First-principles data

crystal, space group, case, functional, remark, result, observed
(110)-oriented Ta2MoCo surface, Fm-3m, thickness t = 6.6 Å, DFT-PBEsol, -, density of states within about 0.2 eV of the Fermi level 1.003 states/eV per atom; spin polarisation near the Fermi level -0.70 %; largest spin moment on one atom 0.875 μB, -
HfTiC2, P4/mmm, "(110) surface, 4.5 Å film", DFT-PBE, -, density of states within about 0.2 eV of the Fermi level 0.132 states/eV per atom, -
(010)-oriented orthorhombic NiGe surface, Pnma, thickness t = 6.8 Å, DFT-PBE, -, density of states within about 0.2 eV of the Fermi level 0.452 states/eV per atom, -
1T-Nb2CS2, -, "isolated sheet, 2L", DFT (LDA), -, density of states within about 0.2 eV of the Fermi level 0.261 states/eV per atom, -
L10 MnGa, P4/mmm, -, DFT-PBEsol, -, density of states within about 0.2 eV of the Fermi level 0.491 states/eV per atom; mean Fermi velocity 5.029 10⁵ m/s; spin polarisation near the Fermi level -30.15 %; largest spin moment on one atom 2.542 μB, -
ordered Zr0.5Ti0.5Ge, Amm2, -, DFT-r2SCAN, -, density of states within about 0.2 eV of the Fermi level 0.377 states/eV per atom; mean Fermi velocity 4.108 10⁵ m/s, -
(010)-oriented PdNiSi2 surface, Pmn21, thickness t = 5.4 Å, DFT-r2SCAN, -, density of states within about 0.2 eV of the Fermi level 0.644 states/eV per atom, -
(10-10)-oriented AuCuSb2 surface, P-3m1, thickness t = 14.8 Å, DFT-PBEsol, doubtful, density of states within about 0.2 eV of the Fermi level 0.333 states/eV per atom, -
TiTaCN, R3m, -, DFT-r2SCAN, -, density of states within about 0.2 eV of the Fermi level 0.326 states/eV per atom; mean Fermi velocity 6.804 10⁵ m/s, -
CaSi, -, "(001)-cut slab, ≈10 Å thick, Ca → Sr substitution at the outermost Ca sites", DFT-PBEsol, doubtful, density of states within about 0.2 eV of the Fermi level 0.263 states/eV per atom, -
HfTiGe2Si2, F222, "(110) surface, 8.6 Å film", DFT-PBE, -, density of states within about 0.2 eV of the Fermi level 0.528 states/eV per atom, -
(001)-oriented Pd2Ni3 surface, Immm, thickness t = 20.3 Å, DFT-PBE, -, density of states within about 0.2 eV of the Fermi level 1.715 states/eV per atom; spin polarisation near the Fermi level -80.55 %; largest spin moment on one atom 0.852 μB, -
Cu, Fm-3m, "(111) surface, 10.3 Å film", DFT (LDA), -, density of states within about 0.2 eV of the Fermi level 0.314 states/eV per atom, -
CuAl2-type FeSn2, -, -, WC, not the ground state, density of states within about 0.2 eV of the Fermi level 0.531 states/eV per atom; spin polarisation near the Fermi level -23.46 %; largest spin moment on one atom 1.655 μB, "ordered moment = 1.64 μB (C16 (CuAl2 type), for Fe, 5 K)"
(100)-oriented rutile VO2 surface, P42/mnm, thickness t = 13.7 Å, vdW-DF-cx, -, density of states within about 0.2 eV of the Fermi level 0.457 states/eV per atom; spin polarisation near the Fermi level 94.08 %; largest spin moment on one atom 1.248 μB, -
B27 TiSi, -, -, PW91, -, density of states within about 0.2 eV of the Fermi level 0.311 states/eV per atom, -